| crystal | symmetry | system | method | remark | result |
|---|---|---|---|---|---|
| Cu2CdSnTe4 | I-42m | (001) surface | band alignment (HSE06, as a correction to r²SCAN+rVV10) | - | HSE06 driving force for photocatalytic H₂ evolution at pH 7 -0.26 eV; HSE06 driving force for water oxidation at pH 7 -0.28 eV; min(HER margin, OER margin) at pH = 7 (HSE06, most stable surface) -0.28 eV |
| NaBi5Ta4O18 | Cm | (010) surface | band alignment in G0W0 (on r²SCAN's bands) | from the mean of two faces 2.2 eV apart | E_vac − E_VBM (G0W0, lowest-energy surface) 6.93 eV; EA (G0W0) 2.36 eV |